When the etch step (*Si)2SiI2 + I(g) → (*Si)SiI3 + *Si• (I• breaking the Si-Si back bond; once the site has reacted with 1 HI) on Si(111):H with one H per top Si (1.15 nm^2 surface supercell) is calculated with rev-vdW-DF2//r²SCAN+rVV10 (remark: not checked against measurements; the path was followed in a higher electronic state; without the halogen atom's spin-orbit coupling), the reaction energy relative to the separated reactants is -0.49 eV.

We ran DFT-r2SCAN on an In atom (bonded to 6 O at 2.16 to 2.28 Å) in a-In–Ga–Zn–O with cation ratio In:Ga:Zn = 10:1:1 (defect-free, melt-quenched sample 7) (remark: such values missed their lab check, which had only other elements; a learned potential made the glass) and found that its ¹¹⁵In quadrupole coupling C_Q (eQV_zz/h) is -131 MHz and its EFG asymmetry parameter η is 0.85.

When an ordered monolayer of the thiol C12H10S (R-SH → RS* + H*, R = biphenyl-4-yl, H* on a surface anion) on clean GaN(10-10) surface (areal density 4.06 nm⁻², 2-molecule supercell) is calculated with rev-vdW-DF2 (remark: this kind of calculation missed its lab check), the SAM thickness (uncoated surface's top atom to molecules' top atom, H atoms excluded) is 9.2 Å.

We ran PBEsol on HSE06 geometries on an iridium-for-zirconium substitution (Ir_{Zr}) in baddeleyite (zirconium(IV) oxide) (charge -2, spin 1/2, about C1 symmetry, nucleus: O with 1 Ir at 1.93 Å and 2 Zr at 2.03 to 2.14 Å, 1.93 Å from the atom with the most spin) (remark: this charge is never the stable one) and found that its ¹⁷O A_iso is -1.61 MHz, its anisotropic ¹⁷O hyperfine coupling constant b (A∥ = a + 2b) is -18.6 MHz, its ¹⁷O NQCC is -3.08 MHz and its spin density integrated over the atom's Voronoi cell is 0.125 electrons.

We ran rev-vdW-DF2//r²SCAN+rVV10 on the etch step (*N)SiF3 + HCl(g) + NH3(g) → *NH + NH3(g) + SiClF3(g) (HCl breaking the last Si-N back bond, with NH3 as the proton's relay; once the site has reacted with 2 HF) on β-Si3N4(0001) with 6.0 NH2 and 6.0 NH per nm² (1.50 nm² cell) (remark: r2SCAN+rVV10 missed its lab check on barriers; a higher saddle may lie on the way; a proton is already shared or passed in the adsorbed state) and found that its activation energy from the adsorbed state is 1.24 eV and its overall activation barrier including desorption (largest uphill energy difference from any state to a later one) is 1.52 eV.

We ran rev-vdW-DF2 on the band of the O-H stretch of hydrogen-bonded OH bonded to Si (the higher in wavenumber of 2 such; one mode per cell) at the reacting site after the step Si-O-H* + HfCl4 → Si-O-HfCl3* + HCl (earlier: SiCl4 binds at O-H and loses Cl as HCl, then H2O replaces the grafted group's Cl with OH, releasing HCl (three times)) on α-cristobalite SiO2(101) with a single-silanol density of 4.9 nm⁻² (supercell cross-section 1.6 nm²) (remark: not checked against measurements; the product may have lower forms) and found that its infrared intensity per cell for polarization perpendicular to the surface is 130 km/mol.

When the reactant complex of the gas-phase ligand exchange InH(CH3)2 + BH3 → InH2(CH3) + BH2CH3 (singlet) is calculated with ωB97M-V//ωB97X-D3(BJ) (remark: not checked against measurements), the ΔH(298 K) relative to separated reactants is -139.0 kJ/mol.

We ran r²SCAN + T-matrix and Boltzmann transport on Zn on C's site in C (Fd-3m) (neutral, 2 unpaired electrons, 1e20 defects/cm³) (remark: this method missed its lab check; leaves out scattering by the defect's spin or reorientation; rough, as its spin state depends on the k-points) and found that its phonon thermal conductivity kph at 300 K for a Casimir length of 20 nm is 58.6 W/m·K, its phonon thermal conductivity kph at 300 K for a Casimir length of 100 nm is 141 W/m·K and its phonon thermal conductivity kph at 300 K for a Casimir length of 1000 nm is 222 W/m·K.